Compound & Symmetry & Case & Theory & Remark & Result \\
\hline
amorphous Ga-Zn oxide (Ga:Zn = 1:1) & - & O atom (bonded to 2 Ga and 1 Zn at 1.83 to 2.01 Å), defect-free, quenched sample 4 & r2SCAN with semicore states & such values missed their lab check; a learned potential made the glass & electric quadrupole coupling constant C_Q of the O-17 nucleus 3.93 MHz \\
gallium monophosphide & - & $\mathrm{Zr_{Ga}}$ defect, net spin 0 μB at charge +1 and 1 μB at charge 0 & DFT-r2SCAN & such values missed their lab check & FWHM at 0 K of the luminescence from electron capture by a centre of charge +1 0.12 eV; spectral width of the emission at T = 0 K (h⁺ capture, initial q = 0) 0.12 eV \\
h-boron nitride & P6$_3$/mmc, No. 194 & $\mathrm{C_{N}}$–$\mathrm{C_{N}}$, at the measured lattice, charge -1, spin 1/2, about C2v symmetry, nucleus: N with 3 B at 1.43 to 1.46 Å, 2.53 Å from the atom with the most spin, mean of 2 alike & r2SCAN on HSE06 geometries & in a test radical the isotropic part was over 25% off the all-electron value & ¹⁴N Fermi contact hyperfine constant 1.49 MHz; nitrogen-14 anisotropic hyperfine parameter (A∥ − a)/2 1.19 MHz \\
AlN(0001) slab with three F adatoms per four first-layer Al atoms & - & surface Al atom (bonded to 3 N and F; 1.8 Å below the adsorbate-free surface's top heavy atom) beside intact adsorbed CO, coverage 1.00 per nm² & r2SCAN on r2SCAN+rVV10 geometries & the slab has an unscreened polarization field; a bond of the surface opens & ground-state partial charge on Al from Bader analysis 2.42 e; final-state Bader charge of Al, including the core-hole charge 2.66 e \\
rearranged form of amorphous Al2O3 with OH, then modified (added HF: 7.2 per nm²) & - & recoil ejection of AlF2 from the surface, kick along the outward normal to the group AlF2 as a whole, which has 1 Al-O and 2 Al-F bonds to the surface and whose Al lies 1.99 Å below the highest atom, 1.11 nm² cell at 0 K & HSE06 on r2SCAN geometries & not checked against measurements; a learned potential made the glass & energy cost of removing a neutral AlF$_2$ group with both fragment and surface held rigid 9.43 eV \\
polar orthorhombic ZrO$_2$ (space group Pca2_1) with 3.12% of the cations replaced by Ga and 3.12% by V & - & stress-free, one quasi-random Zr30GaVO64 cell & DFT-PBEsol & - & tr(ε^S)/3 (static, relative) 30.2; ε$_{11}$^S (static, a = long axis) 26.0; low-frequency dielectric constant along [010], clamped cell 31.7; polar-axis (c) static dielectric constant, strain-clamped 32.9 \\
In-Zn-O in the amorphous phase (In:Zn at. ratio 1:3) & - & Zn atom (bonded to 4 O; 3.16 Å from the defect) at an O vacancy with one H 3.0 Å away (charge -1; as H on metal; the missing O was bonded to 1 In and 3 Zn; the metals nearest to the vacant site are Zn at 1.4 Å, Zn at 1.5 Å, In at 2.1 Å, Zn at 2.5 Å and Zn at 3.2 Å) & LAK on r2SCAN geometries & such values missed their lab check; a learned potential made the glass; it may ionize in a larger cell; metals trap two of the electrons, and in HSE06 such forms are almost never as stable as charge +1 & QCC C_Q for Zn-67 24.1 MHz \\
amorphous Ta$_{50}$Si$_{20}$N$_{30}$ with one Ta atom replaced by Ge & - & mean over sites & PBEsol on r2SCAN geometries & not checked against measurements; a learned potential made the glass; only 1 site gave a value; sites were chosen for an easy hop of the host's atom & E$_a$(vacancy hop) − E$_a$(Ta self-hop), from barrier difference minus vacancy binding -2.01 eV \\
CoSi2 & Fm-3m & Rh migration by the vacancy mechanism, on Co's site, paired with a vacancy of Co, rich limits set by the pure elements or spontaneous vacancies, ignoring other compounds & DFT-r2SCAN & this method missed its lab check; an upper bound; diffusion in real samples may be far faster & Co-rich activation energy for diffusion via equilibrium vacancies 4.51 eV; Si-rich activation energy for diffusion via equilibrium vacancies 3.28 eV \\
interstitial O defect in the near-interface region of an amorphous Al$_2$O$_3$/monolayer MoS$_2$ stack & - & 2.1 Å into the amorphous Al2O3 from interface 1, bonded to 1 Al + 1 O at charge +2, bonded to 2 Al + 1 H at charge -2 & HISS & one site in one model; includes a wider rearrangement of the stack; not converged with the cell's size; an unsure charge correction; the same calculation in HSE06 missed its lab check & (+2/0) charge transition level above the VBM of monolayer MoS$_2$ 0.59 eV \\
O-vacancy–H complex near the interface of SiO$_2$ on the basal polar faces of 4H-SiC & - & 0.7 Å into the amorphous SiO2 from interface 2, the C face, (000-1), of 4H-SiC against SiO2 & HISS & one site in one model; the same calculation in HSE06 missed its lab check & ε(+1/0) − E$_{VBM}$, 4H-SiC 1.73 eV; ε(0/-1) − E$_{VBM}$, 4H-SiC 3.14 eV \\
gaseous GaH2 & - & name: gallium dihydride & binary-encounter-Bethe (BEB) theory on G0W0 levels//ωB97X-D3(BJ) & not checked against measurements & incident electron energy at maximum ionization cross section 62 eV \\